Simulation summary

Compound; System; Method; Remark; Result
beta-Si3N4 (0001) with 6.0 OH and 6.0 NH groups per nm²; reaction N-H* + Mo(C6H6)2 → N-Mo(C6H6)(C6H6·H)*, 1.50 nm² cell; r²SCAN+rVV10; "this method missed its lab check on barriers; a higher saddle may lie on the way; a lower path may exist; a structure isn't fully relaxed; from a constrained structure, not a true saddle; its electronic state is in doubt; the path was followed in a higher electronic state; the saddle may be that of another motion; the slab has a lower form"; ΔE_TS (vs. separated reactants) 2.01 eV
amorphous Zn2SiO4; reaction Zn-O + H2O → Zn-OH + H-O of one molecule with one Zn-O bond, at one 1.9 Å bond picked as typical, with the attacked Zn bonded to 4 O, and the leaving O to 1 Si and 2 Zn at angles of 113° and 119° to the bond; r²SCAN on r²SCAN+rVV10 geometries; "barely checked against measurements; a learned potential made the glass; other bonds change too; probably about 0.2 eV too low, to judge by coupled cluster on molecules; the search is unsure in glasses with a metal; the attacked bond doesn't fully break; includes a lasting rearrangement of the glass; a higher saddle may lie on the way"; energy of the activated complex relative to the free gas and the bare glass 1.40 eV
clean ruthenium (0001) surface; "reaction Hf(OtBu)4 → Hf(OtBu)3* + OtBu* (Hf(OtBu)4 = tetrakis(tert-butoxo)hafnium) at a full inhibitor layer of (dimethylamino)trimethylsilane (bound by SiMe3(NMe2) → SiC5H14N* + ½ H2; 1.9 per nm²), less one molecule per cell,, 1.57 nm² cell"; optB88-vdW//r²SCAN+rVV10; "not checked against measurements; an unconfirmed saddle"; "ΔE_TS (vs. separated reactants) 0.16 eV; E_TS − E_IS, with the adsorbed state as initial state (IS) 1.67 eV; transition-state destabilization by the inhibitor (positive if raised), inhibited minus uninhibited surface at their respective best sites 2.09 eV"
amorphous SrTiO3; reaction Sr-O + H2O → Sr-OH + H-O of one molecule with one Sr-O bond, mean over 3 typical bonds; r²SCAN+rVV10; "barely checked against measurements; a learned potential made the glass; probably about 0.2 eV too low, to judge by coupled cluster on molecules; the search is unsure in glasses with a metal; at some sites the attacked bond doesn't fully break; at some sites a higher saddle may lie on the way"; energy of the activated complex relative to the free gas and the bare glass 0.09 eV
amorphous SiO2 with 4.1 OH per nm²; "reaction [C6H4N3]* + HfCl4 → Cl* + [C6H4N3]HfCl3 at a full inhibitor layer of benzotriazole (bound by benzotriazole + OH* → C6H4N3* + H2O; 2.1 per nm²), 1.45 nm² cell"; ωB97M-V//r²SCAN+rVV10; "not checked against measurements; an unconfirmed saddle; one patch of a glass that a learned potential made; the slab has a lower form"; "ΔE_TS (vs. separated reactants) 0.21 eV; E_TS − E_IS, with the adsorbed state as initial state (IS) 1.43 eV"
bare Mo(110); "reaction C4H11OSi* + H2 → SiMe3(OMe) + H* at a full inhibitor layer of methoxytrimethylsilane (bound by SiMe3(OMe) → SiC4H11O* + ½ H2; 2.6 per nm²), 1.54 nm² cell"; rev-vdW-DF2//r²SCAN+rVV10; "r2SCAN+rVV10 missed its lab check on layers' densities and losses; a barrierless path may exist; a higher saddle may lie on the way; a lower path may exist; the saddle covers only part of the step"; "ΔE_TS (vs. separated reactants) 0.17 eV; largest on-path barrier, referenced to a local minimum along the path 1.60 eV"
non-crystalline Al2O3 with 7.2 surface OH groups per square nanometer; reaction OH* + HCOOH → O2CH* + H2O, 1.11 nm² cell; optB88-vdW//r²SCAN+rVV10; "r2SCAN+rVV10 missed its lab check on barriers; one patch of a glass that a learned potential made; the slab has a lower form"; "ΔE_TS (vs. separated reactants) -1.09 eV; largest on-path barrier, referenced to a local minimum along the path 0.27 eV"
clean copper (111) surface; "reaction HfCp(NMe2)3 → C11H22HfN3* + H* (by C-H scission; HfCp(NMe2)3 = (cyclopentadienyl)tris(dimethylamido)hafnium) at a full inhibitor layer of aniline (bound by aniline → C6H6N* + ½ H2; 5.4 per nm²), 1.48 nm² cell"; optB88-vdW//r²SCAN+rVV10; "not checked against measurements; a surface atom is drawn up, over an unknown barrier; from a constrained structure, not a true saddle"; "ΔE_TS (vs. separated reactants) 2.26 eV; E_TS − E_IS, with the adsorbed state as initial state (IS) 3.06 eV; transition-state destabilization by the inhibitor (positive if raised), inhibited minus uninhibited surface at their respective best sites 2.80 eV"